First-principles data

Task: estimate the PET-MAD-S 1.6 (machine-learned potential) result for Cu4SbAs (P4mm).
Answer: isotropic shear modulus μ (Hill approximation) 19.53 GPa, modulus of elasticity (Hill average) 55.17 GPa, elastic stiffness coefficient c$_{11}$ 142.4 GPa, elastic stiffness coefficient c$_{12}$ 71.52 GPa, elastic stiffness coefficient c$_{13}$ 88.35 GPa and elastic stiffness coefficient c$_{33}$ 176.0 GPa

Q: What does GGA-PBE give for monoclinic B4 Co1 Fe1 Ni2 (Cm)?
A: The D$_{calc}$ is 7.167 g/cm3, the mean NN distance is 1.950 Å, the a-axis length is 5.827 Å, the unit cell dimension b is 5.984 Å, the unit cell dimension c is 7.879 Å and the conventional-cell β is 111.7 °.

Task: estimate the DFT-LDA result for CsF (F-43m).
Answer: bulk modulus K 22 GPa
In experiments on CsF (NaCl structure, Fm-3m), the bulk modulus is 23.5 GPa (298 K, adiabatic).

Q: What does WC give for TiCu (P-6m2)?
A: The DOS within ~0.2 eV of E$_{F}$ is 1.084 states/eV per atom and the Fermi velocity averaged over the Fermi surface is 2.898 10⁵ m/s.

Q: What does PET-OMat-S (machine-learned potential) give for orthorhombic Fe3 Ni8 Pt1 (Pmmm) (-1.5% biaxial strain in the (100) plane)?
A: The strain energy is 4.206 meV/atom and the average in-plane normal stress (+ tensile, − compressive) is -3.989 GPa.

Task: estimate the revPBE result for tetragonal Bi1 Ga4 Sb3 (P$\bar{4}$m2) (remark: doubtful: it includes the strain energy of another functional's geometry).
Answer: ΔH$_{f}$ -0.14 eV/atom

Q: What does rVV10 give for GeGa2Te4 (R3m)?
A: The cell volume per atom is 28.5 Å^3/atom.

Q: What does GGA-PBEsol give for BaSnN2C2S2Cl2 (Pm) (+1.6% biaxial strain in the (001) plane, other dimensions held)?
A: The calculated minimum direct band gap is 2.845 eV.

Q: What does B3LYP give for rhombohedral As1 Ga1 In1 P1 (R3m) (+1.5% biaxial strain in the (0001) plane)?
A: The calculated minimum direct band gap is 1.001 eV.

Q: What does GGA-PBEsol give for an isolated sheet of Ge1 S1 Se7 Si3?
A: The mean NN distance is 2.436 Å, the z$_{max}$ − z$_{min}$ of the atomic positions is 2.996 Å, the a-axis length is 3.454 Å, the unit cell dimension b is 12.05 Å and the average of the 6 shortest interatomic distances from the Si site is 2.449 Å.

Q: What does SevenNet-0 (machine-learned potential) give for orthorhombic Co3 Cu3 Sn2 (Pmm2) (+2.4% uniaxial strain along [100])?
A: The cell volume per atom is 13.6 Å^3/atom.

Task: estimate the HSE03 result for an isolated sheet of Ge2 S1 Se1.
Answer: CBM depth below vacuum 3.21 eV

Task: estimate the PET-OMat-S (machine-learned potential) result for cubic Li2 Nb1 O6 Ta1 (Fm$\bar{3}$m).
Answer: cell volume per atom 12.6 Å^3/atom

Task: estimate the GW (G0W0 from PBE) result for monoclinic Ge1 Si3 (C2/m).
Answer: calculated E$_{gap}$ 1.00 eV

Q: What does PET-OMAD-S (machine-learned potential) give for RhCu3 (Cmmm) (+1.5% biaxial strain in the (001) plane)?
A: The lowest zone-center optical phonon frequency (negative if imaginary) is 81.27 cm^-1.

Q: What does GGA-PBE give for tetragonal O6 Sr2 V1 Zr1 (P4/mmm) (+4.5% biaxial strain in the (001) plane)?
A: The ε$_{⊥}$ (normal to the (001) plane) is -2.305 %.

Task: estimate the MEAM (force field) result for tetragonal Fe2 Mn1 Ni1 (P4/mmm) (+2% uniaxial strain along [001]).
Answer: strain energy 1.223 meV/atom and applied uniaxial stress (σ > 0 for tension) 1.714 GPa

Task: estimate the PET-OMat-S (machine-learned potential) result for rhombohedral In1 N7 Sc3 Y3 (R3m) (+1.5% biaxial strain in the (0001) plane).
Answer: cell volume per atom 13.4 Å^3/atom

Task: estimate the PW91 result for cubic I6 K1 Pt1 Rb1 (F$\bar{4}$3m).
Answer: cell volume per atom 41.8 Å^3/atom

Q: What does r²SCAN give for PdSb2 (C2/c) (-2.4% biaxial strain in the (001) plane)?
A: The calculated E$_{gap}$ is 0.33 eV.
As measured, unstrained PdSb2 (Pa-3) has a band gap of 0 eV (a metal, no gap).

Q: What does PET-OMAD-S (machine-learned potential) give for trigonal Ge2 Nb1 Sn1 (P3m1)?
A: The isotropic shear modulus μ (Hill approximation) is 5.76 GPa, the modulus of elasticity (Hill average) is 16.74 GPa, the elastic stiffness coefficient c$_{11}$ is 61.00 GPa, the elastic stiffness coefficient c$_{12}$ is 47.36 GPa, the elastic stiffness coefficient c$_{13}$ is 65.29 GPa and the elastic stiffness coefficient c$_{33}$ is 119.0 GPa.

Task: estimate the PET-OMat-S (machine-learned potential) result for monoclinic Al3 Cu3 Ni1 (Cm).
Answer: cell volume per atom 12.7 Å^3/atom

Task: estimate the GGA-PBE result for hexagonal C2 Hf1 Ti1 (P6$_{3}$mc) (remark: doubtful).
Answer: DOS within ~0.2 eV of E$_{F}$ 0.069 states/eV per atom

Task: estimate the Stillinger-Weber (force field) result for trigonal S1 Te1 Zn2 (P3m1) (-2.25% biaxial strain in the (11-20) plane).
Answer: lowest zone-center optical phonon frequency (negative if imaginary) 83.59 cm^-1

Q: What does BLYP give for Co3Cu2 (P-3m1) (+2.4% uniaxial strain along [0001])?
A: The DOS within ~0.2 eV of E$_{F}$ is 0.693 states/eV per atom, the degree of spin polarisation around E$_{F}$ is -52.63 % and the largest local magnetic moment (spin contribution) is 1.549 Bohr magnetons.

Q: What does r²SCAN give for rhombohedral Co1 Cu2 F6 Ni1 (R$\bar{3}$)?
A: The largest local magnetic moment (spin contribution) is 2.570 Bohr magnetons.

Task: estimate the DFT-LDA result for an isolated sheet of Hg1 Se2 Sn1 (remark: doubtful).
Answer: CBM depth below vacuum 4.32 eV

Q: What does GGA-PBEsol give for monoclinic Ge1 Ir1 Ni3 Si3 (Pm)?
A: The shortest center-to-vertex distance in the Ge coordination polyhedron is 2.310 Å and the first-shell Ge bond distance (max.) is 2.753 Å.

Q: What does GGA-PBEsol give for monoclinic Cu1 Ni2 Pd1 Sn4 (P2/m)?
A: The average of the 8 shortest interatomic distances from the Pd site is 2.673 Å.

Task: estimate the HSE06@PBE result for monoclinic Ga2 Te3 (Cc).
Answer: calculated E$_{gap}$ 1.17 eV
In experiments on Ga2 Te3 (defect zincblende, F-43m), the band gap is 1.35 eV.

Task: estimate the GGA-PBEsol result for tetragonal N2 Ti1 Zr1 (P4/mmm) (+0.75% biaxial strain in the (100) plane).
Answer: unit cell dimension c 4.427 Å, D$_{calc}$ 6.424 g/cm3, mean NN distance 2.209 Å, shortest center-to-vertex distance in the Zr coordination polyhedron 2.209 Å, first-shell Zr bond distance (max.) 2.213 Å and ε$_{⊥}$ (normal to the (100) plane) -0.479 %

Q: What does GGA-PBE give for rhombohedral Cs1 H6 K1 O6 Sn1 (R3) (remark: doubtful)?
A: The hole eff. mass (directional harmonic avg.) is 3.714 mₑ.